According to PBEsol ΔSCF on r2SCAN+rVV10 geometries, a C atom (bonded to H, O and 2 C) of intact adsorbed iPrOH on bare, unpassivated amorphous InGaZnO4 (coverage 0.86 per nm²) (remark: its lab check passed, but had no case like this; one small patch, and a learned potential made the glass) has a core-level C 1s binding energy (from the vacuum level of the adsorbate-free surface, calibrated to one measured line) of 292.54 eV.

According to RPBE ΔSCF on r2SCAN+rVV10 geometries, a C atom (bonded to F and 2 C; one of 2 alike) of intact adsorbed hexafluorobutadiene on bare TiN(100) (coverage 0.86 per nm²) (remark: its lab check passed, but had no case like this; partly dissociated, with a bond stretched by over 18%; at best metastable, as a reacted form is lower) has a core-level C 1s binding energy (from the Fermi level, calibrated to one measured line) of 286.36 eV.

According to r2SCAN ΔSCF on r2SCAN+rVV10 geometries, a C atom (in C2H5O3Zn; bonded to 3 H and C) of the adsorbed product of the step O-ZnEt* + O3 → O-Zn(OOOEt)* (earlier: ZnEt2 binds at O-H and loses Et as C2H6) on (0001)-oriented wurtzite-phase ZnO, surface-hydroxylated to 5.6 bridging OH groups/nm² (coverage 0.92 per nm²) (remark: its lab check passed, but had no case like this; the slab has an unscreened polarization field; the slab's own field lowers the top's lines by roughly 0.2 eV against the substrate's; the product may have lower forms) has a core-level C 1s binding energy (from the vacuum level of the adsorbate-free surface, calibrated to one measured line) of 288.50 eV.

According to PBEsol ΔSCF on r2SCAN+rVV10 geometries, a C atom (in CH3O3S; bonded to 3 H and S) of reacted MeSO3H (split into CH3O3S (on Hf) and H (on O)) on hydroxylated monoclinic HfO2 (-111) facet with 2.3 terminal OH and 2.3 μ-OH groups per nm² (coverage 0.76 per nm²) (remark: its lab check passed, but had no case like this; other products may be lower) has a core-level C 1s binding energy (from the vacuum level of the adsorbate-free surface, calibrated to one measured line) of 290.63 eV.